{"compound": "wurtzite ZnO", "system": "Bi at the Zn position, charge +1, no free-carrier scattering, 1e20 defects/cm³, averaged over directions", "method": "HSE06 (partly with r2SCAN force constants) + T-matrix and Boltzmann transport", "remark": "the same calculation in r2SCAN missed its lab check on dopants that give free carriers; the defect's scattering is probably a little low", "lattice thermal conductivity at 300 K (with only the defect's force-constant change) [W/(m K)]": 28.4}
{"compound": "m-HfO₂", "system": "Fe interstitial, charge +3, 3 unpaired electrons, no free-carrier scattering, 1e20 defects/cm³, averaged over directions", "method": "HSE06 (partly with r2SCAN force constants) + T-matrix and Boltzmann transport", "remark": "the same calculation in r2SCAN missed its lab check on dopants that give free carriers; the defect's scattering is probably a little low; leaves out scattering by the defect's spin or reorientation; the host's anharmonic force constants fit less well than usual", "lattice thermal conductivity at 300 K (with only the defect's force-constant change, as if it had no mass) [W/(m K)]": 10.4}
{"compound": "ZnInGaO₄", "space_group": "R3m", "system": "Si at the Zn position, ordered model, charge +2, no free-carrier scattering, 1e20 defects/cm³, averaged over directions", "method": "r2SCAN + T-matrix and Boltzmann transport", "remark": "this method missed its lab check on dopants that give free carriers; the defect's scattering is probably a little low; the real, disordered material conducts heat much less well", "lattice thermal conductivity at 300 K (free paths limited by boundaries to 20 nm) [W/(m K)]": 4.66, "lattice thermal conductivity at 300 K (free paths limited by boundaries to 100 nm) [W/(m K)]": 7.45, "lattice thermal conductivity at 300 K (free paths limited by boundaries to 1000 nm) [W/(m K)]": 12.0}
{"compound": "3C-SiC", "system": "Sb at the C position, charge +1, no free-carrier scattering, 1e20 defects/cm³", "method": "PBEsol (partly with r2SCAN force constants) + T-matrix and Boltzmann transport", "remark": "the same calculation in r2SCAN missed its lab check on dopants that give free carriers; the defect's scattering is probably a little low; may not be converged in the phonon mesh", "lattice thermal conductivity at 300 K (with only the defect's force-constant change) [W/(m K)]": 289}